Simulation summary

Formula, Theory, Density of states within about 0.4 eV of the Fermi level [states/eV per atom]
aurostibite (AuSb2), LDA (VWN), 0.410